SnPb4SeTe4 (C2/m) / hybrid DFT (HSE06) / formation energy referenced to the C2/m phases of Pb₅SeTe₄ and Sn₅SeTe₄: -0.688 meV per atom